DFT results

Calculations on Ag<sub>3</sub>Zn<sub>3</sub>CdSn (Pmm2, orthorhombic) ((100) in-plane biaxial strain of -1.6%) with GGA-PBEsol yield a volume per atom of 18 Å3/atom.

Calculations on KCuH<sub>2</sub>O<sub>2</sub> (C2, monoclinic) (pressure: 2.5 GPa) with PBE+D3(BJ) (remark: doubtful) yield a hole eff. mass (directional harmonic avg.) of 4.851 m_e.